DFT results

compound & symmetry & case & theory & remark & E$_{vac}$ − E$_F$ [eV] \\
\hline
CaBGeP & P4/nmm & (100)-oriented surface, 10.0 Å film & DFT (LDA) & - & 3.96 \\
Ni$_2$Cu$_3$ & Immm & (001)-oriented surface, 6.2 Å film & optB88-vdW & doubtful: the run may have ended in a false, metastable or unconverged electronic or spin state & 5.01 \\
TaMo$_2$ & Cmcm & (001)-oriented surface, 4.5 Å film & WC & - & 4.27 \\
TiVSi4 & Amm2 & (010) surface, 3.5 Å film & revPBE & - & 4.36 \\